Task: estimate the r²SCAN+rVV10 with HSE06 band edges result for interstitial As in luzonite-type In0.25Ga0.75As.
Answer: (0/+) donor level above the valence band 0.99 eV and (0/+) donor level below the conduction band 0.01 eV

Q: What does r²SCAN with HSE06 band edges give for Li at the Ca position in Ca3SbBO3 (space group P63/mmc) (4f site at (1/3, 2/3, 0.61)) (remark: further charges may be stable)?
A: The (-/0) acceptor level above the valence band is 0.86 eV and the (-/0) acceptor level below the conduction band is 2.03 eV.

Q: What does r²SCAN with HSE06 band edges give for a vacant Cu site in CuGa2AsSe2 (space group I-4m2)?
A: The (-/0) acceptor level above the valence band is 0.05 eV and the (-/0) acceptor level below the conduction band is 0.83 eV.

Q: What does HSE06 give for vanadium at the Zr position in BaZrO3 (space group R-3c)?
A: The (0/+) donor level above the valence band is 1.86 eV, the (0/+) donor level below the conduction band is 2.84 eV, the (-/0) acceptor level above the valence band is 2.61 eV, the (-/0) acceptor level below the conduction band is 2.09 eV, the (2-/-) double acceptor level above the valence band is 3.86 eV and the (2-/-) double acceptor level below the conduction band is 0.85 eV.

Q: What does HSE06 give for the complex formed by a vacant Al site and F at the O position in α-Al2O3 (space group R-3c) (remark: F_O–v_Al(+3) can rearrange into a lower defect; the host may rearrange around F_O–v_Al(+3); the host may rearrange around F_O–v_Al(+2))?
A: The (2+/3+) triple donor level above the valence band is 0.21 eV and the (2+/3+) triple donor level below the conduction band is 7.89 eV.

Q: What does DD-RSH-CAM give for F at the S position in GeS (space group P21/m) (remark: The perfect crystal gains by a distortion that a defect or a carrier set off in another calculation, so it is probably unstable at 0 K, and these numbers are for the undistorted form)?
A: The (0/+) donor level above the valence band is 0.39 eV and the (0/+) donor level below the conduction band is 0.00 eV.

Task: estimate the DD-RSH-CAM result for a vacant Ga site in BiIn2GaS6 (space group P21/m) (remark: further charges may be stable).
Answer: (+/3+) transition level above the valence band 1.17 eV, (+/3+) transition level below the conduction band 1.83 eV, (-/+) transition level above the valence band 1.68 eV, (-/+) transition level below the conduction band 1.32 eV, (3-/-) transition level above the valence band 1.83 eV and (3-/-) transition level below the conduction band 1.17 eV

Q: What does HSE06 give for Mn at the Zn position in Zn4P6N12S (space group I-43m)?
A: The (0/+) donor level above the valence band is 0.43 eV and the (0/+) donor level below the conduction band is 5.40 eV.

Q: What does HSE06 give for interstitial N in CaSiN2 (space group Pbca) (remark: further charges may be stable)?
A: The (+/3+) transition level above the valence band is 0.41 eV, the (+/3+) transition level below the conduction band is 4.34 eV, the (0/+) donor level above the valence band is 0.96 eV, the (0/+) donor level below the conduction band is 3.78 eV, the (-/0) acceptor level above the valence band is 1.96 eV and the (-/0) acceptor level below the conduction band is 2.79 eV.

Task: estimate the HSE06 result for the complex formed by interstitial O and Si at the Hf position in monoclinic HfO2.
Answer: (+/2+) double donor level above the valence band 0.55 eV, (+/2+) double donor level below the conduction band 5.14 eV, (0/+) donor level above the valence band 1.14 eV, (0/+) donor level below the conduction band 4.54 eV, (2-/0) transition level above the valence band 2.48 eV and (2-/0) transition level below the conduction band 3.20 eV

Q: What does r²SCAN+rVV10 with HSE06 band edges give for Cd vacancy in Cd7ZnTe8 (space group F-43m) (site 4a at 0 0 0) (remark: further charges may be stable)?
A: The (0/2+) transition level above the valence band is 0.08 eV, the (0/2+) transition level below the conduction band is 1.53 eV, the (2-/0) transition level above the valence band is 0.38 eV and the (2-/0) transition level below the conduction band is 1.22 eV.

Task: estimate the r²SCAN with HSE06 band edges result for Al at the Hf position in Ba2HfTiO6 (space group P4mm).
Answer: (-/0) acceptor level above the valence band 0.68 eV and (-/0) acceptor level below the conduction band 3.37 eV

Task: estimate the HSE06 result for the complex formed by Zn at the Al position and Zn at the Al position in AlN.
Answer: (0/+) donor level above the valence band 0.29 eV, (0/+) donor level below the conduction band 5.31 eV, (-/0) acceptor level above the valence band 0.73 eV, (-/0) acceptor level below the conduction band 4.87 eV, (2-/-) double acceptor level above the valence band 1.81 eV and (2-/-) double acceptor level below the conduction band 3.79 eV

Task: estimate the HSE06 result for interstitial H in NaP15 (space group P-1).
Answer: (-/+) transition level above the valence band 1.57 eV and (-/+) transition level below the conduction band 0.47 eV

Q: What does r²SCAN+rVV10 with HSE06 band edges give for interstitial F in h-BN (space group P63/mmc) (remark: further charges may be stable)?
A: The (-/0) acceptor level above the valence band is 1.44 eV and the (-/0) acceptor level below the conduction band is 4.08 eV.

Task: estimate the DD-RSH-CAM result for C at the O position in zircon-type YPO4 (remark: further charges may be stable).
Answer: (2-/-) double acceptor level above the valence band 6.83 eV and (2-/-) double acceptor level below the conduction band 3.21 eV

Q: What does DD-RSH-CAM give for Fe at the Li position in LiPrO2 (space group P21/c) (remark: further charges may be stable; 4f levels left out)?
A: The (2+/3+) triple donor level above the valence band is 0.04 eV, the (2+/3+) triple donor level below the conduction band is 6.19 eV, the (+/2+) double donor level above the valence band is 3.12 eV, the (+/2+) double donor level below the conduction band is 3.11 eV, the (0/+) donor level above the valence band is 4.74 eV and the (0/+) donor level below the conduction band is 1.49 eV.

Task: estimate the HSE06 result for a vacant F site in SbOF3 (space group P-1) (Wyckoff position 2i (0.4, 0.13, 0.27)).
Answer: (0/+) donor level above the valence band 3.00 eV, (0/+) donor level below the conduction band 1.90 eV, (-/0) acceptor level above the valence band 3.12 eV and (-/0) acceptor level below the conduction band 1.78 eV

Task: estimate the r²SCAN with HSE06 band edges result for F on S's site in Cu2Ga2Se3S (space group C2).
Answer: (-/+) transition level above the valence band 1.09 eV and (-/+) transition level below the conduction band 0.45 eV

Task: estimate the DD-RSH-CAM result for In at the Cd position in ordered Hg0.5Cd0.5S (space group Pna21).
Answer: (0/+) donor level above the valence band 1.69 eV and (0/+) donor level below the conduction band 0.00 eV

Task: estimate the r²SCAN+rVV10 with HSE06 band edges result for Co on Mg's site in Cu2MgSiTe3S (space group Cm).
Answer: (-/0) acceptor level above the valence band 0.99 eV and (-/0) acceptor level below the conduction band 0.73 eV

Q: What does HSE06 give for Li at the Zn position in YZnPO (space group R-3m)?
A: The (-/0) acceptor level above the valence band is 0.02 eV and the (-/0) acceptor level below the conduction band is 2.02 eV.

Q: What does r²SCAN with HSE06 band edges give for Pb vacancy in PbTi2O6 (space group C2/m) (remark: further charges may be stable)?
A: The (3+/4+) transition level above the valence band is 1.08 eV, the (3+/4+) transition level below the conduction band is 1.14 eV, the (0/3+) transition level above the valence band is 1.27 eV, the (0/3+) transition level below the conduction band is 0.95 eV, the (4-/0) transition level above the valence band is 1.77 eV and the (4-/0) transition level below the conduction band is 0.45 eV.

Task: estimate the r²SCAN with HSE06 band edges result for Ba at the Cs position in beta-Cs2I4O11 (4e site (0.12, 0.25, 0.06)).
Answer: (-/+) transition level above the valence band 2.75 eV and (-/+) transition level below the conduction band 1.58 eV